{"compound": "alpha-cristobalite SiO2 (101) surface carrying 4.9 × 10¹⁴ single silanols/cm²", "system": "band of the Si-O stretch of OH bonded to Hf and Si (mixed with the bend of OH bonded to Si; motion of the slab's own bonds; one mode per cell) at the reacting site after the step O-HfCl3* + Me2NNH2 → O-HfCl2(NHNMe2)* + HCl (earlier: HfCl4 binds at O-H and loses Cl as HCl), cell area 1.6 nm²", "method": "r2SCAN+rVV10", "remark": "the product may have lower forms", "mean length of the bonds involved in the stretch [Å]": 1.665, "Cartesian IFC between the bonded atoms in the bond direction [eV/Å²]": 20.1, "proportion of the band due to the named motion [%]": 43}